I4/mcm W2B(001) on I-4 Cu2ZnSnS4(100)
functional: r²SCAN+rVV10
shortest nearest-neighbor distance across the interface: 2.47 Å
interface dipole Δ: 0.41 eV

tetragonal NbPd3(001)/rock-salt InTe(100) junction
functional: r²SCAN+rVV10
work of interfacial separation: 2.26 J/m^2
shortest nearest-neighbor distance across the interface: 2.60 Å
ΔΦ (film relative to the substrate): 0.37 eV